First-principles data

PBEsol ΔSCF on r2SCAN+rVV10 geometries run on hydroxylated monoclinic ZrO₂(-111) surface (4.5 bridging OH/nm²), surface Zr atom (bonded to 6 O; 1.4 Å below the adsorbate-free surface's top heavy atom) beside intact adsorbed NH3, coverage 0.75 per nm² (remark: its lab check passed, but had no case like this; a bond of the surface opens; less sure for a transition metal in a compound) finished: Zr 3d5/2 binding energy shift relative to the substrate peak = 0.34 eV